First-principles data

crystal	symmetry	system	method	remark	step-induced dipole moment μ per edge repeat (μ > 0 lowers the work function) [D]
RuAl	Pm-3m	step along [1-11] on the (110) surface, unreconstructed, one layer high, from the vicinal (3 2 -1) surface with terraces 6.1 Å wide	r2SCAN+rVV10 on rescaled PBEsol geometries	run without spin, though a magnetic state lies lower; such dipoles came out smaller than the few measured ones	0.095
Al	Fm-3m	step along [010] on the (100) surface, unreconstructed, one layer high, from the vicinal (301) surface with terraces 6.0 Å wide	LDA on rescaled PBEsol geometries	rough, as it depends on the slab's thickness; such dipoles came out smaller than the few measured ones	0.043
Rh	Fm-3m	step running along the [010] direction on the (100) facet, unreconstructed, monatomic step, from vicinal (401), terrace width 7.5 Å	LDA on rescaled PBEsol geometries	such dipoles came out smaller than the few measured ones	0.222
tungsten silicide (WSi2)	-	step running along the [1-10] direction on the (110) facet, C11b structure, unreconstructed, one layer high, from the vicinal (1 1 -1) surface with terraces 7.8 Å wide, second lowest-energy edge termination in PBEsol at midway chemical potentials, whose least coordinated atom is Si with 5 neighbours, stoichiometric	DFT (PBEsol)	such dipoles came out smaller than the few measured ones	-0.231
Mo	Im-3m	step running along the [010] direction on the (100) facet, unreconstructed, monatomic step, from vicinal (501), terrace width 7.8 Å	RPBE on rescaled PBEsol geometries	such dipoles came out smaller than the few measured ones	0.010
TiN	Fm-3m	B step (close-packed, with a triangular microfacet) on the N-ended (111) surface, unreconstructed, one layer high, from the vicinal (332) surface with terraces 13.8 Å wide, second lowest-energy edge termination in PBEsol at midway chemical potentials, whose least coordinated atom is N with 2 neighbours, with 0.33 more N atoms per period than the crystal and its terraces would have	DFT (PBEsol)	such dipoles came out smaller than the few measured ones	-0.115
Ru	P6_3/mmc	step running along the [0001] direction on the (10-10) facet, monolayer-high step on the unreconstructed (6-1-50) vicinal surface, 14.8 Å wide terraces with closely spaced top two planes, PBEsol minimum-energy edge termination with 7-fold coordinated Ru as its least coordinated atom	RPBE on rescaled PBEsol geometries	such dipoles came out smaller than the few measured ones	0.216
Cu	Fm-3m	{100}-microfaceted close-packed step (A step) on the (111) surface, unreconstructed, monatomic step, from vicinal (335), terrace width 8.0 Å	RPBE on rescaled PBEsol geometries	such dipoles came out smaller than the few measured ones	0.118